Calculated properties

## RbMgAs (P4/nmm)
r2SCAN results
atomic volume: 28.7 Å^3/atom

## Cr3Si-type V3Pt, elements: metals
r2SCAN results
minimum anti-site pair energy: 0.80 eV

## chalcopyrite InAlAs2
HSE06 results
atomic volume: 25.4 Å^3/atom

## ThScCu4 (F-43m), (111) facet
r2SCAN results
surface energy: 1.40 J/m²

## TlAlO2 (R32)
r2SCAN results
theoretical density: 7.36 g/cc
formation energy ΔEcp relative to the most competing phases: -13 meV/atom
cohesive energy per atom: 5.17 eV/atom

## LiCuO2 (P2_1/c)
r2SCAN+U results
atomic volume: 9.1 Å^3/atom

## inverse spinel MgGa2O4 (Imma), interstitial H
the study of a defect (r2SCAN, against HSE06's band edges) results
E_f(defect) at EF = (EV + EC)/2 for the most favorable chemical potentials: 0.62 eV

## Hf3WN6 (Ia-3)
r2SCAN results
atomic volume: 12.2 Å^3/atom